Simulation summary

We ran RPBE on a rhombohedral PtPdTe3(0001) slab in R-3m and found that its energy of oxygen adsorption with the revised Perdew–Burke–Ernzerhof (RPBE) functional is 2.299 eV, its E_ads of OOH (RPBE) is 4.57 eV and its ΔE_O* − ΔE_OOH* from RPBE is -2.27 eV.
When a hexagonal AlMgY(11-21) slab in P-62m is calculated with RPBE, the energy of oxygen adsorption with the revised Perdew–Burke–Ernzerhof (RPBE) functional is -2.71 eV.
We ran RPBE on an orthorhombic Bi3Pd2Ba3(010) slab in Cmcm (remark: relaxed again to a volume 8% larger than its try's) and found that its energy of oxygen adsorption with the revised Perdew–Burke–Ernzerhof (RPBE) functional is -0.20 eV, its E_ads of CO (RPBE) is -0.54 eV and its ΔE_O* − ΔE_CO* from RPBE is 0.34 eV.
We ran RPBE on a cubic Ni2TiMg3(111) slab in Fd-3m and found that its energy of oxygen adsorption with the revised Perdew–Burke–Ernzerhof (RPBE) functional is -2.48 eV.
We ran RPBE on the (101) surface of L10 FeNi in P4/mmm and found that its energy of oxygen adsorption with the revised Perdew–Burke–Ernzerhof (RPBE) functional is -0.189 eV.
We ran RPBE on tetragonal Rh4SrSb2 in P4_2/mnm and found that its energy of oxygen adsorption with the revised Perdew–Burke–Ernzerhof (RPBE) functional is -0.23 eV and its energy of nitrogen adsorption with the revised Perdew–Burke–Ernzerhof (RPBE) functional is -0.06 eV.
We ran RPBE on an orthorhombic BiInTi6(001) slab in Amm2 and found that its energy of oxygen adsorption with the revised Perdew–Burke–Ernzerhof (RPBE) functional is -3.25 eV, its E_ads of CO (RPBE) is -2.92 eV and its ΔE_O* − ΔE_CO* from RPBE is -0.34 eV.
We ran RPBE on the (113) surface of LiNi2Cu3 in P4mm (remark: relaxed again to a volume 9% larger than its try's) and found that its energy of oxygen adsorption with the revised Perdew–Burke–Ernzerhof (RPBE) functional is -0.021 eV.
When an orthorhombic ReTaHf(121) slab in Imma is calculated with RPBE, the energy of oxygen adsorption with the revised Perdew–Burke–Ernzerhof (RPBE) functional is -3.262 eV.
When a rhombohedral TaScC2(10-14) slab in R-3m is calculated with RPBE, the energy of oxygen adsorption with the revised Perdew–Burke–Ernzerhof (RPBE) functional is -0.252 eV.
We ran RPBE on a hexagonal Re2N(0001) slab in P6_3/mmc and found that its energy of oxygen adsorption with the revised Perdew–Burke–Ernzerhof (RPBE) functional is -0.05 eV.
When a C15 Ni2Ca(111) slab is calculated with RPBE, the energy of oxygen adsorption with the revised Perdew–Burke–Ernzerhof (RPBE) functional is -1.171 eV.
When the (001) surface of Mn3Ru in Cmcm is calculated with RPBE, the energy of oxygen adsorption with the revised Perdew–Burke–Ernzerhof (RPBE) functional is -1.18 eV, the energy of nitrogen adsorption with the revised Perdew–Burke–Ernzerhof (RPBE) functional is -1.05 eV and the ΔE_N* − ΔE_O* (RPBE) is 0.129 eV.
When an orthorhombic Fe4MnSi3(001) slab in Amm2 (slab: large) is calculated with RPBE, the energy of oxygen adsorption with the revised Perdew–Burke–Ernzerhof (RPBE) functional is -0.573 eV.
When a monoclinic PtBa2Sb2(001) slab in C2/m is calculated with RPBE, the energy of oxygen adsorption with the revised Perdew–Burke–Ernzerhof (RPBE) functional is -0.32 eV.
We ran RPBE on Mg2Rh3In in Cmmm and found that its energy of oxygen adsorption with the revised Perdew–Burke–Ernzerhof (RPBE) functional is 0.00 eV, its E_ads of CO (RPBE) is -2.16 eV and its ΔE_O* − ΔE_CO* from RPBE is 2.157 eV.
When a tetragonal Ni2LaP2(103) slab in I4/mmm is calculated with RPBE, the energy of oxygen adsorption with the revised Perdew–Burke–Ernzerhof (RPBE) functional is -0.76 eV, the energy of carbon adsorption with the revised Perdew–Burke–Ernzerhof (RPBE) functional is 3.49 eV and the ΔE_C* − ΔE_O* (RPBE) is 4.248 eV.
When a ZrAl3-type Pd3Mg(114) slab (slab: large) is calculated with RPBE, the energy of oxygen adsorption with the revised Perdew–Burke–Ernzerhof (RPBE) functional is 0.99 eV, the E_ads of CO (RPBE) is -1.75 eV and the ΔE_O* − ΔE_CO* from RPBE is 2.749 eV.
We ran RPBE on an orthorhombic SnRh3Mg2(131) slab in Cmmm and found that its energy of oxygen adsorption with the revised Perdew–Burke–Ernzerhof (RPBE) functional is -0.02 eV, its E_ads of CO (RPBE) is -1.90 eV and its ΔE_O* − ΔE_CO* from RPBE is 1.885 eV.
When the (0001) surface of Fe7Al3 in R-3m (slab: large) is calculated with RPBE, the energy of oxygen adsorption with the revised Perdew–Burke–Ernzerhof (RPBE) functional is -0.855 eV.
We ran RPBE on a hexagonal SnInBa(10-14) slab in P6_3/mmc and found that its energy of oxygen adsorption with the revised Perdew–Burke–Ernzerhof (RPBE) functional is -0.39 eV, its E_ads of CO (RPBE) is -0.25 eV and its ΔE_O* − ΔE_CO* from RPBE is -0.14 eV.
We ran RPBE on a rhombohedral Pd6Te(11-20) slab in R-3m (slab: large) and found that its energy of oxygen adsorption with the revised Perdew–Burke–Ernzerhof (RPBE) functional is 1.517 eV.
We ran RPBE on an inverse Heusler CoFe2Si(110) slab (slab: large) and found that its energy of oxygen adsorption with the revised Perdew–Burke–Ernzerhof (RPBE) functional is -0.372 eV.
We ran RPBE on the (111) surface of Y2Mo2O7 in Fd-3m and found that its energy of oxygen adsorption with the revised Perdew–Burke–Ernzerhof (RPBE) functional is -1.38 eV, its energy of chlorine adsorption with the revised Perdew–Burke–Ernzerhof (RPBE) functional is -1.99 eV and its ΔE_O* − ΔE_Cl* (RPBE) is 0.61 eV.